Computed values

Ba3ZrSnO7 (#107) / HSE06@PBE / theoretical widest gap near the Fermi level: 4.158 eV / theoretical gap between filled and empty levels: 4.158 eV